Simulation summary

Within RPBE, a single Ru adatom on a monolayer of Ru adopting the in-plane lattice of Rh(111) (remark: not checked against measurements; functionals disagree on its spin; the added element's arrangement is assumed) is found to have a ΔE_hop, easy direction of 0.452 eV.
silicon (space group Fd-3m, No. 227) (pure shear stress on the (111) plane in the [1-10] direction) was studied in r²SCAN, where its energy increase ΔE relative to the unsheared crystal at 21% shear strain equals 149.0 meV/atom, its energy increase ΔE relative to the unsheared crystal at 24.5% shear strain equals 193.8 meV/atom, its energy increase ΔE relative to the unsheared crystal at 28% shear strain equals 240.5 meV/atom, its energy increase ΔE relative to the unsheared crystal at 31.5% shear strain equals 287.6 meV/atom and its energy increase ΔE relative to the unsheared crystal at 35% shear strain equals 332.9 meV/atom.
Within scalar-relativistic CCSD(T), an isolated pair of neutral Al and Mn atoms (lowest electronic state found, head-on collision, by centre-of-mass energy) (remark: not checked against measurements) is found to have a minimum approach distance at an energy of 1 eV of 2.044 angstrom, a minimum approach distance at an energy of 3 eV of 1.763 angstrom, a minimum approach distance at an energy of 10 eV of 1.443 angstrom, a minimum approach distance at an energy of 100 eV of 0.900 angstrom, a minimum approach distance at an energy of 300 eV of 0.658 angstrom and a minimum approach distance at an energy of 1000 eV of 0.4352 angstrom.
The fluorine–nitrogen complex (F_O–N_O) in IGZO (space group P2/m, No. 10) (cation-ordered structure, lowest-energy configuration for each charge state) was studied in DD-r2SCAN (remark: the supercell may bias an open shell's anisotropy; not checked against measurements), where its slope of defect formation energy vs. (001) biaxial tensile strain, charge state +1, Fermi level at VBM equals 40 meV/% and its strain sensitivity of the charged-state formation energy at the VBM, q = +1, uniaxial tensile stress along [100], signed per unit tensile strain equals 6 meV/%.
aminated monoclinic HfO2(001), with 3.8 bridging NH2 and 3.8 bridging OH per nm², after replacing 3.8 NH2 per nm² by F (1.05 nm² surface cell) was studied in r2SCAN+rVV10 (remark: the starting surface has a lower form), where its VBM position of the slab on the absolute vacuum scale equals -7.25 eV and its E_CBM − E_vac of the slab equals -3.07 eV.
Within PBE0-D3(BJ)//ωB97X-D3(BJ), the CrH⁻ + H dissociation channel of electron attachment to an isolated CrH2 molecule (remark: not checked against measurements; a ground state's spin is unsure) is found to have a thermochemical threshold at 0 K of 1.59 eV.
An O atom (bonded to 3 In and 1 Zn; 2.87 Å from the defect) at an O vacancy holding two H (charge +2; as one H on metal and a hydroxyl; the missing O was bonded to 2 In and 2 Ga; nearest metals Ga at 1.8 Å, Ga at 2.2 Å, In at 2.4 Å, In at 2.5 Å and Zn at 3.5 Å) in amorphous indium gallium zinc oxide with an atomic ratio of In:Ga:Zn = 4:2:3 was studied in r²SCAN (remark: not checked against measurements; a learned potential made the glass; without the cell's charged background, about 0.2 eV higher per unit of positive charge; with the core hole its sign may differ), where its initial-state O 1s core-level binding energy shift relative to the O average in the defect-free film equals 0.26 eV and its O 1s binding energy shift without final-state effects, relative to the same atom in the absence of the defect equals 0.34 eV.
Carbon replacing oxygen (C_O) in m-zirconium dioxide (charge +1, spin 1/2, on the O site with 3 Zr at a mean 2.09 Å, about C1 symmetry, nucleus: O with 1 C at 1.38 Å and 3 Zr at 2.13 to 2.80 Å, 1.38 Å from the atom with the most spin) was studied in HSE06 (remark: this charge is never the stable one), where its oxygen-17 hyperfine interaction tensor eigenvalue closest to zero equals 4.76 MHz, its ¹⁷O A-tensor eigenvalue of intermediate magnitude equals 6.67 MHz, its largest-magnitude principal value of the ¹⁷O hyperfine tensor equals -54.7 MHz and its core-polarization contribution to the ¹⁷O isotropic hyperfine coupling constant equals 16.2 MHz.
Within HSE06, antimony replacing boron (Sb_B) in h-boron nitride (space group P6_3/mmc, No. 194) is found to have a shortest Sb–N separation, defect charge -2 of 2.03 angstrom and a displacement of Sb from the lattice site in charge state -2 of 1.12 angstrom.
H2O over Pt(111) partly covered by a (2×2) O adlayer of one-quarter monolayer in fcc threefold hollows (non-dissociative adsorption, θ = 0.94 nm⁻²) was studied in r2SCAN+rVV10 (remark: not checked against measurements), where its E_ads (negative for stable adsorption) equals -0.62 eV.
Intact adsorbed Hf(NMe2)4 on clean Ir(111) (surface concentration Γ = 0.98 nm⁻²) was studied in r2SCAN on r2SCAN+rVV10 geometries, where its work function with the adsorbate present equals 3.99 eV.
An O atom (bonded to 3 In at 2.07 to 2.15 Å) in amorphous In-Zn oxide (In:Zn = 1:1) (defect-free, quenched sample 3) was studied in HSE06 on r2SCAN geometries (remark: such values missed their lab check; a learned potential made the glass), where its ¹⁷O quadrupolar coupling constant C_Q equals 2.91 MHz.
Within ωB97M-V/SMD//B3LYP-D4, the aqueous cleavage of the Si-N bond of Si(NH2)2(OH)-NH2 (a cluster model of silicon nitride) by water (3 further explicit waters, in pure water, associative path) (remark: this method missed its lab check; ωB97M-V's Si-N barriers are far below those from measured etch rates) is found to have a gas-phase electronic energy term in the Gibbs free energy barrier ΔG‡ at 25 °C of 79.2 kJ/mol, a ΔΔG‡_solv (continuum model, 25 °C) of -68.5 kJ/mol, a zero-point component ΔE_ZPE of the Gibbs activation energy at 25 °C of 3.9 kJ/mol, a thermal enthalpy contribution to ΔG‡ at 25 °C of -3.7 kJ/mol and a -TΔS term in the Gibbs free energy barrier at 25 °C of 48.6 kJ/mol.
monoclinic (P21/c) HfO2 with Gd on 6.25% of the cation sites and compensating vacancies on 1.56% of the O sites (clamped to the polar phase's (001) plane at -2% biaxial strain, in its own lowest orientation, one quasi-random Hf30Gd2O63 cell) was studied in LDA (remark: not checked against measurements), where its one third of the trace of the static dielectric tensor at fixed strain equals 16.5, its clamped static out-of-plane κ for the long axis along the film normal and the 2-fold axis in the film plane equals 14.4, its orientationally averaged ε∞ equals 4.96, its lowest principal static dielectric constant at constant strain equals 14.1, its intermediate principal static κ at fixed strain equals 17.3 and its largest eigenvalue of the static dielectric tensor at fixed strain equals 18.2.
the gas-phase dissociation FeH(CO)2⁺ → FeH(CO) + CO⁺ was studied in ωB97M-V//ωB97X-D3(BJ) (remark: not checked against measurements; a ground state's spin is unsure; a structure keeps a stray imaginary mode), where its ΔE of dissociation at 0 K equals 7.55 eV.
Disorder due to antisite defects in zirconium trialuminide (space group I4/mmm, No. 139) (D023 phase, LRO parameter η = 0.00, with 1 fully ordered and 0 fully disordered) was studied in PBEsol (remark: the lattice partly rebuilt itself on relaxing; a cell changed shape, which a film might not allow), where its RMS atomic displacement from lattice sites equals 0.54 angstrom and its largest principal strain against the perfect crystal at equal volume (in any cell, uncertain by up to 2 points) equals 10.8 %.